First-principles data

[scalar-relativistic ωB97M-V] isolated system of one neutral aluminum atom and one neutral lanthanum atom, collision treated classically, repulsive wall only, lowest state found, as a function of relative translational energy (remark: not checked against measurements): momentum-transfer cross section (at 100 eV) = 4.51 Å², momentum-transfer cross section (at 300 eV) = 2.50 Å², momentum-transfer cross section (at 1000 eV) = 1.23 Å², momentum-transfer cross section (at 3000 eV) = 0.582 Å²
[scalar-relativistic ωB97M-V] an isolated pair of neutral F and Rb atoms, lowest electronic state found, classical scattering by the repulsive part of the potential, by centre-of-mass energy (remark: not checked against measurements): momentum-transfer cross section (at 100 eV) = 2.76 Å², momentum-transfer cross section (at 300 eV) = 1.66 Å², momentum-transfer cross section (at 1000 eV) = 0.812 Å², momentum-transfer cross section (at 3000 eV) = 0.363 Å²
[scalar-relativistic MP2] an isolated pair of neutral H and Zr atoms, lowest electronic state found, classical scattering by the repulsive part of the potential, by centre-of-mass energy (remark: not checked against measurements): momentum-transfer cross section (at 100 eV) = 1.11 Å², momentum-transfer cross section (at 300 eV) = 0.501 Å², momentum-transfer cross section (at 1000 eV) = 0.165 Å², momentum-transfer cross section (at 3000 eV) = 0.0519 Å²
[scalar-relativistic Hartree-Fock] an isolated pair of neutral Si and Sn atoms, lowest electronic state found, classical scattering by the repulsive part of the potential, by centre-of-mass energy (remark: not checked against measurements; the basis may hold a barely bound electron too tightly): momentum-transfer cross section (at 3000 eV) = 0.585 Å²